Calculated properties

HSE06 predicts that a (101) slab of AuCuIn4 (P4/mmm, No. 123) (11.1 Å thick layer) has a theoretical band gap of 0.00 eV.